{"formula": "(10-1)-oriented Tm2GaGe surface", "sg": "#11", "xc": "RPBE", "remark": "on (10−1), next to Tm", "RPBE dissociative adsorption energy of CO2 (adjacent fragments) [eV]": -1.87}
{"formula": "In3GaBi4", "sg": "P-43m", "case": "(110) surface", "xc": "RPBE", "remark": "on the InGaBi2 side of (110), C nearest to Ga, O to Bi and Ga", "RPBE dissociative adsorption energy of CO2 (adjacent fragments) [eV]": 1.36}
{"formula": "(101)-oriented Cu3AsSe2S2 surface", "sg": "#5", "xc": "RPBE", "remark": "on (101), C next to Se, O to As and Cu", "RPBE dissociative adsorption energy of CO2 (adjacent fragments) [eV]": 1.87}
{"formula": "(100)-oriented HfGa surface", "sg": "#57", "xc": "RPBE", "remark": "on (100), C next to Hf, O to Ga and Hf", "RPBE dissociative adsorption energy of CO2 (adjacent fragments) [eV]": -1.54}
{"formula": "(100)-oriented SrPtGe3 surface", "sg": "#107", "xc": "RPBE", "remark": "on (100), C nearest to Ge, O to Ge and Sr", "RPBE dissociative adsorption energy of CO2 (adjacent fragments) [eV]": -0.03}
{"formula": "(001)-oriented Cd2PbAs4 surface", "sg": "#62", "xc": "RPBE", "remark": "on (001), C nearest to Cd, O to As and Cd", "RPBE dissociative adsorption energy of CO2 (adjacent fragments) [eV]": 1.75}
{"formula": "(0001)-oriented CuGeAsTe surface", "sg": "#160", "xc": "RPBE", "remark": "on the As side of (0001), nearest to As", "RPBE dissociative adsorption energy of CO2 (adjacent fragments) [eV]": 2.04}
{"formula": "(112)-oriented BaPdSn3 surface", "sg": "#107", "xc": "RPBE", "remark": "on the Pd side of (112), C next to Pd, O to Ba, Pd and Sn", "RPBE dissociative adsorption energy of CO2 (adjacent fragments) [eV]": 0.65}